Calculated properties

formula  space group  method  E_f [eV/atom]
orthorhombic C8H4Cr2O8P2  Cmce  r2SCAN+rVV10  -0.63